Calculated properties

Within ωB97X, Cd2Hg2Zn4SeS7 (Pm) (remark: doubtful: it includes the strain energy of another functional's geometry) is found to have an enthalpy of mixing ΔH_mix from the R3m end members CdHgZn2S4 and CdHgZn2Se4 of -0.520 meV/atom.